With r2SCAN+rVV10, we obtain for the reaction O-Sb(OEt)2* + Se(SiMe3)2 → O-Sb(OEt)(Se(SiMe3))* + SiMe3(OEt) (ligand swap with a co-reactant; following O-H* + Sb(OEt)3 → O-Sb(OEt)2* + EtOH; the grafted Sb is bonded to one O of the surface) on SiO2(101) surface (α-cristobalite) bearing 4.9 OH/nm² as single silanols (1.63 nm² cell) (remark: not checked against measurements) an Ea from the adsorbed state of 0.93 eV, a relative energy of the transition state (zero = separated reactants) of 0.17 eV and a barrier for the back reaction of the adsorbed products of 0.76 eV.